ordered Ba0.75Ca0.25Te (#13) / HSE06 hybrid DFT / theoretical minimum direct band gap: 2.26 eV / theoretical band gap with SOC: 1.97 eV / theoretical SOC-corrected minimum direct gap: 1.97 eV
BaIr2Ga2B (P4/mmm) / r2SCAN meta-GGA / ħω_p (intraband, unscreened): 3.66 eV / smallest eigenvalue of the unscreened plasma frequency tensor: 3.51 eV / position of the lowest plasmon resonance: 13.61 eV / fraction of incident sunlight absorbed by an opaque specimen: 54 % / fraction of daylight transmitted by a 10-nm-thick film: 29 % / hyperbolic bandwidth: 0.00 eV